{"compound": "10^20 cm⁻³ Li-doped ZnO from growth at 1300 °C and anion share 1", "method": "HSE (33% exact exchange) defect energies in mass-action equations", "Fermi energy at 300 K [eV]": 0.534, "solid solubility as log10(atoms/cm³)": 20.74, "supersaturation of the dopant [eV]": -0.139}